First-principles data

reaction SiH<sub>3</sub>N(CH<sub>3</sub>)<sub>2</sub>* → N(CH<sub>3</sub>)<sub>2</sub>* + SiH<sub>3</sub>* on Si-terminated C54-TiSi<sub>2</sub>(111) precovered with 8.8 Br per nm², 1.36 nm² cell | RPBE//rev-vdW-DF2 (remark: the layer has a lower arrangement that the search missed; the surface itself rearranges; the layer rearranges into a higher form than its reference, and a lower one may exist; the search may have missed a lower arrangement of the layer; may include a further rebuilding of the surface; the layer is metastable; only an estimate, as no saddle converged; it binds differently on the clean surface; the clean surface's value is doubtful) | ΔΔE_TS (covered − clean, each vs. gas phase) 3.45 eV
Cu (Fm-3m), cleavage through a sheet of Ti on Cu sites in the (100) plane, 3.92 Ti per nm² or 1 per 4 primitive cells of the plane, neutral cell, cut between atomic planes 1.79 Å apart | DFT-r2SCAN | rigid-body separation energy E<sub>sep</sub> at a crack opening of 0.25 Å 0.260 J/m^2 | rigid-body separation energy E<sub>sep</sub> at a crack opening of 0.45 Å 0.650 J/m^2 | rigid-body separation energy E<sub>sep</sub> at a crack opening of 0.65 Å 1.120 J/m^2 | rigid-body separation energy E<sub>sep</sub> at a crack opening of 0.9 Å 1.694 J/m^2 | rigid-body separation energy E<sub>sep</sub> at a crack opening of 1.4 Å 2.595 J/m^2 | rigid-body separation energy E<sub>sep</sub> at a crack opening of 2.2 Å 3.326 J/m^2